[r²SCAN] In2ScYN4 (P2/m), +2.4% equibiaxial strain in (001): energy difference ΔE with respect to the unstrained lattice = 17.54 meV per atom, average in-plane stress (tensile positive) = 9.037 GPa
[r²SCAN] TiFeNiAl (F-43m), +4.5% biaxial strain in the (001) plane: magnetic moment = 0.25 μ_B/atom
[HSE06] MgCdZn4Te6 (Pmm2): computed smallest direct gap = 2.106 eV
[MACE-MPA-0 (machine-learned potential)] Os2SrO6 (P-31m): isotropic shear modulus μ (Hill approximation) = 33.28 GPa, VRH-averaged elastic modulus E = 88.06 GPa, c11 = 183.1 GPa, c12 = 99.56 GPa, c13 = 46.91 GPa, c33 = 82.81 GPa
[LDA] AsSeI (P21/m): minimum optical phonon frequency ω_min at the Γ point (imaginary modes negative) = 65.80 cm⁻¹
[MS-PBEl] Ca2BaP2 (P-3m1), ε = +3% along [11-20], all other strain components zero: energy difference ΔE with respect to the unstrained lattice = 5.914 meV per atom, uniaxial stress σ (positive in tension) = 1.987 GPa
[HSE06] ZnIrLa (P-6m2), uniaxially strained by +1.6% along [1-100] (remark: without LO-TO splitting): highest Γ-point phonon frequency = 221 cm⁻¹
[HSE06] CaAg2In (Fm-3m) (remark: doubtful: it includes the strain energy of another functional's geometry): ΔHf = -0.30 eV per atom
[DD-r²SCANH] Cu2SrO4 (Pmna): computed smallest direct gap = 2.626 eV
[r²SCAN] TaTiS3Se (P3m1), keeping the HfTaS3Se lattice: near-Fermi-level density of states (DOS, window half-width ≈ 0.2 eV) = 0.448 states/eV per atom
[HSE06] RhCuAl2 (P4/mmm): near-Fermi-level density of states (DOS, window half-width ≈ 0.2 eV) = 0.215 states/eV per atom, mean Fermi speed = 9.483 10⁵ m/s
[PBEsol] PdK2Se2 (Immm) (remark: doubtful): static dielectric constant κ = 10.6
[PBEsol] PtTa4 (I4/m): ΔHf = -0.28 eV per atom
[PBEsol+DMFT] Rh4TiMg3 (R-3m): maximum long-time d-shell magnetic moment in the paramagnetic phase = 0.047 μ_B, highest instantaneous on-site magnetic moment of the d electrons = 1.540 μ_B, m*/m_band = 1.107
[SevenNet-0 (machine-learned potential)] InCuZrHf (I4/mmm), at a pressure of 15 GPa: V/N = 18.0 A^3/atom
[AM05] HfCuAg (I4mm): ΔHf = -0.06 eV per atom
[OFR2] MgPbSSe (R3m): V/N = 22.8 A^3/atom
[rMGGAC] Cd3MgS2Se2 (Fmm2): CBM effective mass = 0.21 m₀
[Stillinger-Weber (force field)] HgZn6S6Se (R3m): minimum optical phonon frequency ω_min at the Γ point (imaginary modes negative) = 30.16 cm⁻¹
[vdW-DF2] Sr2Mn2OSe2F2 (I4/mmm): magnetic moment = 0.00 μ_B/atom
[LDA] GaIn2AlTe2SeS (Cm): ΔHf = -0.46 eV per atom
[PET-OMat-S+D3(BJ) (machine-learned potential)] HgP2 (Pna21): bulk elastic modulus = 62 GPa
[r²SCAN+D3(BJ)] GeSiC (Imm2): V/N = 14.2 A^3/atom
[PBEsol] BAl3Sb4 (P-4m2) (remark: doubtful: the gap is so narrow that the bands may be crossed or inverted): computed bandgap energy = 0.14 eV
[PET-OMat-S (machine-learned potential)] half-Heusler CoZrAs, +2.4% equibiaxial strain in (001): minimum optical phonon frequency ω_min at the Γ point (imaginary modes negative) = 187.2 cm⁻¹, directionally averaged lattice thermal conductivity κL at room temperature = 15.58 W/(m K), κL perpendicular to c at room temperature = 14.83 W/(m K), κph ∥ c at room temperature = 17.08 W/(m K), average κL at room temperature (isotopically pure) = 16.07 W/(m K)
[PBEsol] AgScSi (P-6m2): near-Fermi-level density of states (DOS, window half-width ≈ 0.2 eV) = 0.488 states/eV per atom, mean Fermi speed = 4.940 10⁵ m/s, isotropic shear modulus μ (Hill approximation) = 62.32 GPa, VRH-averaged elastic modulus E = 157.7 GPa, c11 = 222.5 GPa, c12 = 91.64 GPa
[r²SCAN] CsMgN3O6 (R3) (remark: without LO-TO splitting): highest Γ-point phonon frequency = 1422 cm⁻¹
[LDA] Sb3Se2 (R-3m), -3.6% biaxial strain in the (0001) plane, other dimensions held: minimum optical phonon frequency ω_min at the Γ point (imaginary modes negative) = 58.93 cm⁻¹
[DD-PBE0] GaIn2Na3O6 (P-31m), uniaxially strained by +1% along [0001]: computed bandgap energy = 4.79 eV
[PBEsol] CaRuCoAs2 (I-4m2): near-Fermi-level density of states (DOS, window half-width ≈ 0.2 eV) = 0.457 states/eV per atom, isotropic shear modulus μ (Hill approximation) = 35.76 GPa, VRH-averaged elastic modulus E = 91.10 GPa, c11 = 196.5 GPa, c12 = 89.38 GPa, c13 = 63.85 GPa
[HSEsol] CsIrS2 (R-3m): computed bandgap energy = 0.00 eV
[LAK] Pb5Ge2Si3 (R3m) (remark: doubtful: it includes the strain energy of another functional's geometry): ΔHf = 0.35 eV per atom